DFT results

GGA-PBEsol gives Zr4CuP in P4/mcc (compare: mixture) a band gap in PBEsol of 0.00 eV.